Simulation summary

r2SCAN run on V6CrAl2 (space group P-3m1) finished: Curie–Weiss θ = -768 K
r2SCAN run on scandium ruthenium rhodium silicide ScRuRhSi2 (space group No. 119) finished: ratio of absorption cross-section to particle volume for a small sphere suspended in water at wavelengths of 400 to 700 nm = 17 μm²/μm³, ratio of absorption cross-section to particle volume for a small sphere suspended in water at wavelengths of 700 to 1350 nm = 6.5 μm²/μm³
r2SCAN run on LiCaP3O9 (space group No. 2) finished: number of 3p electrons per phosphorus atom in filled states = 1.1, centre of gravity of the occupied P 3p states with respect to the top of the valence band = -5.46 eV, number of 2p electrons per oxygen atom in filled states = 5.1, centre of gravity of the occupied O 2p states with respect to the top of the valence band = -2.66 eV
r2SCAN run on lithium zinc fluoride LiZn5F12 (space group No. 65) finished: DOS at the Fermi level = 0.30 per eV per atom